Computed values

Calculations on a surface Ru atom (bonded to 6 Al and 4 Ru, and to C of the adsorbate; 0.1 Å above the adsorbate-free surface's top heavy atom; one of 2 alike) beside intact adsorbed CF2 on pristine RuAl (110) facet (coverage 1.00 per nm²) with PBEsol ΔSCF on r2SCAN+rVV10 geometries (remark: its lab check passed, but had no case like this; at best metastable, as a reacted form is lower) yield a ΔEB(Ru 3d5/2) relative to the substrate line of 0.24 eV.